First-principles data

2H-MoTe$_2$ (space group P6$_3$/mmc), Pd atom occupying a Mo lattice site by DD-RSH-CAM (remark: this charge state isn't settled) → nearest-neighbor Pd-Te distance (charge state -1) 2.66 Å, Pd displacement from the ideal lattice site, charge state -1 0.10 Å, nearest-neighbor Pd-Te distance (charge state -2) 2.58 Å, Pd displacement from the ideal lattice site, charge state -2 0.74 Å